Simulation summary

At the r2SCAN meta-GGA level, Nb12Sn3As (space group Pmmm) shows a ΔEf of -0.27 eV/atom.
According to r2SCAN+rVV10, RbLaPuBr6 (space group P-31c) has a ΔEf of -2.02 eV/atom.
At the r2SCAN+rVV10 level, Ag(XeF2)2(PF6) (space group I4/mcm) shows a ΔEf of -1.74 eV/atom.
At the r2SCAN+U level, Rb2GaPuBr6 (space group P2_1/c) shows a ΔEf of -1.73 eV/atom.
According to r2SCAN meta-GGA, Rh3Ir2Cu (space group P4/mmm) has a ΔEf of 0.01 eV/atom.
At the r2SCAN meta-GGA level, La8Ga2Si (space group C2/m) shows a ΔEf of -0.39 eV/atom.
According to r2SCAN meta-GGA, KRhPbH6 (space group F-43m) has a ΔEf of -0.15 eV/atom.
At the r2SCAN meta-GGA level, Ta2Ru3Ga (space group P4/mmm) shows a ΔEf of -0.49 eV/atom.
At the r2SCAN meta-GGA level, Hf4InAsN2 (space group P-6m2) shows a ΔEf of -1.26 eV/atom.
According to r2SCAN meta-GGA, MgZr2Ti (space group P4/mmm) has a ΔEf of 0.01 eV/atom.
At the r2SCAN meta-GGA level, BaAuZn2Ge (space group I4mm) shows a ΔEf of -0.51 eV/atom.
According to r2SCAN+rVV10, C15H13FO2 (space group P-1) has a ΔEf of -0.20 eV/atom.
At the r2SCAN meta-GGA level, NiCu3 (space group P4/mmm) shows a ΔEf of 0.03 eV/atom.
At the r2SCAN meta-GGA level, AgCuVO4 (space group I-4) shows a ΔEf of -1.49 eV/atom.
At the r2SCAN meta-GGA level, La6NiAu2N (space group P21/c) shows a ΔEf of -0.70 eV/atom.
According to r2SCAN meta-GGA, AgZn2 (space group Fd-3m) has a ΔEf of -0.05 eV/atom.